Simulation summary

Q: What does mBJ give for ordered In0.5Al0.5As0.5Sb0.5 in R3m, No. 160?
A: The calculated largest spacing between adjacent energy levels near the Fermi level is 0.594 eV and the calculated highest occupied to lowest unoccupied eigenvalue gap is 0.594 eV.

Q: What does PET-MAD-S 1.6 (machine-learned potential) give for ordered Hf0.75Zr0.25SiC2 in Cm, No. 8?
A: The ΔHf is -0.22 eV per atom.

Q: What does DFT-r2SCAN give for the (11-20) face of AlB2-type LuB2 (6.4 Å film) (remark: doubtful)?
A: The electronic DOS in a window of about ±0.2 eV centered on the Fermi energy is 0.472 states/eV per atom.

Q: What does DFT-PBEsol give for the (11-20) face of Si2CGe in R3m, No. 160 (10.1 Å film)?
A: The calculated band-gap energy is 0.00 eV.

Task: estimate the MACE-MPA-0+D3(BJ) (machine-learned potential) result for ordered Ge0.5Si0.5CrTe3 in R3, No. 146.
Answer: elastic constant C44 12.35 GPa and isotropic Poisson ratio (VRH) 0.245

Task: estimate the PET-MAD-S 1.6 (machine-learned potential) result for MgGeN2 in P3m1, No. 156.
Answer: VRH shear modulus G 83.71 GPa, Young's modulus E in the Hill approximation 208.6 GPa, elastic constant C11 261.9 GPa, elastic constant C12 90.49 GPa, elastic constant C13 53.76 GPa and elastic constant C33 311.1 GPa

Task: estimate the HSE06+D3(BJ) result for a sheet of BiSbSe3 in R3m (1 layer).
Answer: calculated band-gap energy 1.20 eV

Task: estimate the DFT-r2SCAN result for Mg2SnPBr3 in P4/mmm, No. 123.
Answer: ΔHf -0.97 eV per atom